First-principles data

At the r2SCAN level, Sc4As2O (I4/mmm) shows an incompressibility of 107 GPa.
According to PBEsol, V6Zr2Sb9 (P4/nmm) has a computed bandgap energy of 0.00 eV.
At the r2SCAN level, HfSnO4 (P2/c) (elements: metals) shows a lowest E_f (antisite pair) of 0.06 eV.
According to HSE06, Sn2Cd2SbP3 (C2) has a computed bandgap energy of 0.80 eV.
According to r2SCAN+rVV10, β-NaFeO2-type CdGeN2 has a volume per atom of 13.1 A^3/atom.
At the HSE06 level, Zr3CaSr2O9 (P4/mmm) shows a computed smallest valence-to-conduction band separation at the same k-point of 5.30 eV and a computed band gap in the presence of spin-orbit coupling of 4.86 eV.
At the the study of adsorption in HSE06+D4 (starting from r2SCAN's structures) level, the (11-20) surface of Ba12MgAu7 (R-3) shows a HSE06-D4 adsorption energy of CO of -1.42 eV.
At the r2SCAN+rVV10 level, Sc5Te2 (Cmcm) shows a rigidity modulus of 34 GPa and an elastic modulus of 89 GPa.
According to HSE06, InSe3 (P1) has a computed smallest valence-to-conduction band separation at the same k-point of 1.54 eV and a computed band gap in the presence of spin-orbit coupling of 1.38 eV.
At the r2SCAN level, Sr2CdAs2 (Cmc21) shows a crystal density of 5.01 g/cc, an energy relative to the most stable decomposition products of -77 meV per atom and an E_coh of 3.23 eV per atom.
At the r2SCAN level, the (10-10) surface plane of δ-WN (P-6m2) shows a specific surface energy of 1.54 J/m^2.
According to r2SCAN, Pt2BiO4 (P-1) has an incompressibility of 115 GPa.